Simulation summary

formula	symmetry	case	method	result	experimental value
LaRhAl5	P4/mmm	Ga substituting for Al (3-fold site), 1 in 20	r²SCAN	unit-cell edge length a 4.362 angstrom; unit-cell edge length c 7.105 angstrom; mean dopant–neighbour distance over the 3 closest atoms 2.610 angstrom; ΔV_atom/V_atom 0.002 %	-
Pb₂CGe	R3m, no. 160	-	r²SCAN	unit-cell edge length a 4.092 angstrom; unit-cell edge length c 20.85 angstrom	-
Ga₅Al₂As₅Sb₂	P1, no. 1	Sn_Ga (site 1 of 5), 1 in 10	r²SCAN	unit-cell edge length a 4.156 angstrom; unit-cell edge length b 9.246 angstrom; unit-cell edge length c 10.15 angstrom; mean dopant–neighbour distance over the 4 closest atoms 2.673 angstrom; ΔV_atom/V_atom 2.840 %	-
kesterite Cu2ZnSnSe4	I-4	Sb substituting for Cu (site 1 of 2), 1 in 8	r²SCAN	unit-cell edge length a 5.795 angstrom; unit-cell edge length c 11.59 angstrom; mean dopant–neighbour distance over the 4 closest atoms 2.782 angstrom; ΔV_atom/V_atom 5.272 %	-
W₄Cr₅	I4/mmm, no. 139	-	r²SCAN	unit-cell edge length a 8.990 angstrom; unit-cell edge length c 3.015 angstrom; D_calc 13.56 g/cm3; avg. NN distance rNN 2.551 angstrom; min. internuclear distance 2.549 angstrom	-
CaF₂	P6̄2m, no. 189	-	r²SCAN	unit-cell edge length a 6.008 angstrom; unit-cell edge length c 3.490 angstrom	-
ZnAs2	P21/c	Au substituting for Zn (site 1 of 2), 1 in 16	r²SCAN	unit-cell edge length a 9.337 angstrom; unit-cell edge length b 7.730 angstrom; unit-cell edge length c 7.945 angstrom; mean dopant–neighbour distance over the 4 closest atoms 2.490 angstrom; ΔV_atom/V_atom 0.410 %	-
Ca₂Cu₃InGa₄	P4̄m2, no. 115	-	r²SCAN	unit-cell edge length a 4.201 angstrom; unit-cell edge length c 10.57 angstrom	-
CoAsS	Pmn2₁, no. 31	-	r²SCAN	unit-cell edge length a 3.464 angstrom; unit-cell edge length b 4.583 angstrom; unit-cell edge length c 5.544 angstrom; D_calc 6.261 g/cm3; avg. NN distance rNN 2.268 angstrom; average distance from As to its 4 nearest neighbors 2.322 angstrom	CoAsS (cobaltite, Pca21): density = 6.3 g/cm³ (specific gravity)
MnZrS₃	P2₁/m, no. 11	-	GGA-PBEsol	unit-cell edge length a 6.981 angstrom; unit-cell edge length b 3.534 angstrom; unit-cell edge length c 7.247 angstrom; D_calc 4.516 g/cm3; avg. NN distance rNN 2.472 angstrom; conventional-cell β 94.46 °	-
HfGaS	P4/nmm, no. 129	-	r²SCAN	unit-cell edge length a 3.560 angstrom; unit-cell edge length c 8.231 angstrom	-
CrMn₂AuN	P2, no. 3	As_Au, 1 in 6	GGA-PBEsol	unit-cell edge length a 3.873 angstrom; unit-cell edge length b 3.823 angstrom; unit-cell edge length c 3.873 angstrom; mean dopant–neighbour distance over the 12 closest atoms 2.676 angstrom; ΔV_atom/V_atom -2.148 %	-